Computed values

[RPBE] MeSH adsorbed on bare NiAl(110), coverage 1.08 × 10¹⁴ cm⁻², molecular state: minimum S-Ni distance between adsorbate S and surface Ni = 2.32 angstrom